Simulation summary

Formula & Symmetry & System & Method & Calculated band gap [eV] & expt. \\
\hline
trisodium antimonide (Na$_{3}$Sb) & Fm$\bar{3}$m, cubic & on the lattice of Na3As & revPBE & 0.97 & Na3Sb (hexagonal, P63/mmc): band gap 1.1 eV (n-type photocathode) \\